DFT results

According to vdW-DF-C09, LaSn2Sb (P4/mmm) (remark: doubtful: it includes the strain energy of another functional's geometry) has a formation energy from the elements of -0.63 eV/atom.
According to PET-OMAD-S (machine-learned potential), TaNbCN (R3m, no. 160) has a volume per atom of 10.8 Å³ per atom.
At the DFT (r2SCAN) level, Sr3FeNb2O9 (P-3m1, no. 164) shows a formation energy from the elements of -2.98 eV/atom.
According to HSE12s, SrAg2S2 (P-3m1, no. 164) has a calculated minimum direct energy gap of 1.974 eV.
At the MACE-MPA-0+D3(BJ) (machine-learned potential) level, MgSnO3 (P21/m, no. 11) (biaxially strained by -1.5% in the (001) plane) shows a volume per atom of 13.5 Å³ per atom.
According to DFT (LDA), Nb4B2SnGe (P-6m2, no. 187) has a near-Fermi-level density of states (DOS, window half-width ≈ 0.2 eV) of 0.507 states/eV per atom.
At the hybrid DFT (HSE06) level, Ti3Rh2CoAl3 (P-62m, no. 189) shows a net spin moment of 0.04 μ_B/atom.
At the DFT (r2SCAN) level, ordered Mo0.5W0.5O3 (P4/n, no. 85) (remark: doubtful: the cell and its end members may not have kept one structure) shows an E_mix (ref. WO3 and MoO3, both P4/ncc) of 4.904 meV per atom.
In the lab, RuO2 (tetragonal, P42/mnm) shows a density of 7200 kg/m³, or 7.2 g/cm³. According to DFT (r2SCAN), CaCl2-type RuO2 has a mass density of 7.088 g/cm³, a nearest-neighbor distance averaged over all atoms of 1.934 Å, a lattice parameter a of 4.479 Å, a unit-cell edge length b of 4.481 Å, a c-axis length of 3.107 Å and a mean first-shell distance at the O site of 1.934 Å.
According to SevenNet-l3i5 (machine-learned potential), Hg2Cd2Se3Te (Pm, no. 6) (remark: without LO-TO splitting) has a highest phonon wavenumber at q = 0 (without LO–TO splitting) of 172 cm⁻¹.
According to DFT (PBEsol), Ba2Bi2O2S3 (C2/m, no. 12) has a calculated band gap of 1.51 eV.
According to DFT (PBEsol), RhIn2 (Cmc21) (-1.5% uniaxial strain along [001]) (remark: without LO-TO splitting) has a highest phonon wavenumber at q = 0 (without LO–TO splitting) of 230 cm⁻¹.